Simulation summary

ScYN<sub>2</sub> (P4/nmm), in the ScInN<sub>2</sub> lattice by DFT-r2SCAN => calculated electronic band gap 0.30 eV
CdZnS2 (P-4m2) by DFT-HSE06 => calculated electronic band gap 2.56 eV
wurtzite InN, biaxially strained by +4.5% in the (0001) plane by r2SCAN0 (remark: doubtful: the step to a band edge, which was taken from another method's bands, may not hold here) => calculated electronic band gap 1.26 eV; vs observed: unstrained InN (P63mc): band gap = 0.7 eV (300 K, direct)
KNa<sub>2</sub>CuO<sub>2</sub> (I4mm), under 8 GPa by DFT-PBEsol => calculated electronic band gap 1.94 eV